First-principles data

Within DFT (PBEsol), Rb6AuCuO2 (space group P-6m2) (remark: doubtful) is found to have a hole eff. mass (directional harmonic avg.) of 4.073 m₀.